crystal; symmetry; system; theory; remark; smallest-magnitude principal value of the ¹⁷O hyperfine tensor [MHz]; ¹⁷O HFC principal value Aii (second largest in magnitude) [MHz]; largest-magnitude principal value of the ¹⁷O hyperfine tensor [MHz]; core-polarization contribution to the ¹⁷O isotropic hyperfine coupling constant [MHz]
α-Al2O3; R-3c, rhombohedral; complex formed by a gallium dopant on an aluminum site and a missing oxygen atom, charge +1, spin 1/2, about C1 symmetry, nucleus: O with 3 Al at 1.83 to 1.98 Å and 1 Ga at 2.05 Å, 2.05 Å from the atom with the most spin; HSE06; this charge is never the stable one; -27.9; -28.0; -52.1; 6.02